Calculated properties

C3Hf4N4Ti3 [#160], Mn_Ti defect (site 2 of 3), x_Mn = 11.1% | GGA-PBEsol | density of states N(E) averaged over approximately EF ± 0.4 eV: 0.314 states/eV per atom | DOS spin polarization near EF: 7.93 % | total spin moment ms of the cell: 4.07 μ_B | largest atomic spin magnetic moment: 3.539 μ_B
Hg2SeTe [#156], Br_Te defect (site 1 of 3), 1 out of 9 | WC | substitution energy: -0.08 eV
Fe8NiPt3 [#47], Va_Ni^× defect, simulation box of 48 atoms | r2SCAN meta-GGA | average displacement of first-nearest-neighbor atoms away from the defect site: -0.016 Å | largest host-atom relaxation distance: 0.092 Å
As2SiSr [#122] | N12-SX | theoretical band gap Eg: 1.51 eV